First-principles data

Task: estimate the DFT (LDA) result for ordered CdSe0.6Te0.4 in R3m, #160 (remark: doubtful: it includes the strain energy of another functional's geometry).
Answer: energy of formation -0.43 eV/atom

Q: What does optB86b-vdW give for In3NP2 in C222, #21 (remark: doubtful: it includes the strain energy of another functional's geometry)?
A: The energy of formation is -0.04 eV/atom.

Task: estimate the RPA@PBEsol result for Ti2CoSi in F-43m (remark: doubtful: it includes the strain energy of another functional's geometry).
Answer: energy of formation -0.26 eV/atom

Task: estimate the PET-OMAD-S (machine-learned potential) result for Y2CS in R3m, #160.
Answer: energy of formation -1.29 eV/atom

Q: What does DFT (r2SCAN) give for AlCoRuTa in P4mm, #99?
A: The energy of formation is -0.48 eV/atom.

Q: What does DFT-PBEsol give for BiCa2K2As in P4mm, #99?
A: The energy of formation is -0.77 eV/atom.

Task: estimate the DFT (r2SCAN) result for Pt2Zr3 in P-3m1, #164.
Answer: energy of formation -0.78 eV/atom

Q: What does optPBE-vdW give for PoTeSe4 in C2?
A: The energy of formation is -0.03 eV/atom.

Task: estimate the N12 result for In7As2Sb5 in R3m, #160 (remark: doubtful: it includes the strain energy of another functional's geometry).
Answer: energy of formation -0.06 eV/atom

Task: estimate the DFT-PBEsol result for PbCu2O2 in I41/amd.
Answer: energy of formation -0.61 eV/atom

Task: estimate the PET-OMAD-S (machine-learned potential) result for GaV4AgC2 in P-6m2, #187.
Answer: energy of formation -0.45 eV/atom

Q: What does OFR2 give for Pt3PdNi2Sb6 in R-3, #148?
A: The energy of formation is -0.38 eV/atom.

Task: estimate the r²SCAN+D4 result for B7NSb6 in R3, #146 (remark: doubtful: it includes the strain energy of another functional's geometry).
Answer: energy of formation 0.37 eV/atom

Task: estimate the DFT (r2SCAN) result for Al2Ga4InP7 in R3m, #160.
Answer: energy of formation -0.55 eV/atom

Q: What does rSCAN give for AuK2As in Cmcm, #63 (remark: doubtful: it includes the strain energy of another functional's geometry)?
A: The energy of formation is -0.60 eV/atom.

Task: estimate the hybrid DFT (HSE06) result for CrSi2 in Fddd.
Answer: energy of formation -0.01 eV/atom
In the lab, CrSi2 (P6222) shows a formation enthalpy of -83.7 kJ/mol, or -0.289 eV/atom (298 K, Knudsen effusion mass spectrometry).

Q: What does optB88-vdW give for Cu2AuY3 in P4/mmm, #123?
A: The energy of formation is -0.52 eV/atom.

Q: What does hybrid DFT (HSE06) give for CuAsSe in P-3m1, #164?
A: The energy of formation is -0.12 eV/atom.

Q: What does hybrid DFT (HSE06) give for CuV2C in R-3m, #166 (remark: doubtful: it includes the strain energy of another functional's geometry)?
A: The energy of formation is -0.30 eV/atom.

Q: What does hybrid DFT (HSE06) give for HfPbSc2O6 in R3, #146?
A: The energy of formation is -3.09 eV/atom.

Q: What does DFT (LDA) give for Ti2CO in R3m, #160?
A: The energy of formation is -2.01 eV/atom.

Q: What does DFT-PBEsol give for Ga2TiIn in P4/mmm, #123?
A: The energy of formation is -0.21 eV/atom.

Q: What does AM05 give for AlInSrSe4 in P4/nbm, #125 (remark: doubtful: it includes the strain energy of another functional's geometry)?
A: The energy of formation is -1.11 eV/atom.

Task: estimate the DFT-PBEsol result for C11b AlCr2.
Answer: energy of formation -0.12 eV/atom
Measurements on it find a formation enthalpy of -32.7 kJ/mol (C11).

Task: estimate the vdW-DF2 result for Cr2MnTe4 in P-1, #2 (remark: doubtful: it includes the strain energy of another functional's geometry).
Answer: energy of formation 0.00 eV/atom

Task: estimate the DFT (r2SCAN) result for Zr3Mg5 in I4/mmm, #139.
Answer: energy of formation 0.09 eV/atom

Task: estimate the DFT-PBEsol result for Ca2RuZn3 in R-3m.
Answer: energy of formation -0.23 eV/atom

Q: What does DFT (r2SCAN) give for InTi3 in P4/mmm, #123?
A: The energy of formation is -0.14 eV/atom.

Task: estimate the r²SCAN+SOC result for Cu2SrSi in P6_3/mmc, #194.
Answer: energy of formation -0.32 eV/atom

Task: estimate the DFT-PBEsol result for ZnLiNaGeSe4 in Pc, #7.
Answer: energy of formation -0.70 eV/atom

Task: estimate the HSE06+D3(BJ) result for TiSn2Te6 in P-31m.
Answer: energy of formation -0.31 eV/atom

Task: estimate the DFT-PBEsol result for cubic NiAs2.
Answer: energy of formation -0.29 eV/atom